Computed values

We ran DFT (r2SCAN) on an O atom (bonded to 1 In and 2 Ga; 3.40 Å from the defect) at interstitial H (charge +1; as a hydroxyl; nearest metals In at 2.3 Å, Ga at 2.4 Å, In at 2.5 Å, Ga at 2.6 Å and Ga at 2.9 Å) in a-InGaZnO4 (remark: such values missed their lab check; a learned potential made the glass) and found that its ¹⁷O quadrupolar coupling constant C_Q is 5.05 MHz and its asymmetry parameter η of the electric field gradient tensor is 0.17.